Calculated properties

Compound & Space group & System & Functional & Result \\
\hline
Al$_{4}$Fe$_{3}$ & #12 & - & DFT-PBEsol & heat of formation -0.33 eV atom⁻¹ \\
Cu$_{2}$LaP$_{2}$(100) slab & #139 & 5.8 Å slab & DFT (r2SCAN) & average DOS within approximately ±0.2 eV of the Fermi level 0.498 states/eV per atom \\
Bi$_{2}$UO$_{6}$ & #164 & - & DFT-PBEsol & computed widest band gap in the vicinity of the Fermi level 1.635 eV; computed gap between the highest occupied and lowest unoccupied levels 1.635 eV \\
Cu2BSe3 & Cmc21 & - & PET-OMAD-S (machine-learned potential) & G$_{H}$ 24.32 GPa; Young's modulus E in the Hill approximation 66.66 GPa; Poisson's ratio (Voigt–Reuss–Hill average) 0.370; v$_{L}$ (polycrystal) 4.474 km s⁻¹; transverse wave speed c$_{T}$ in a polycrystalline solid 2.030 km s⁻¹; Debye temperature from elastic constants 262.1 K \\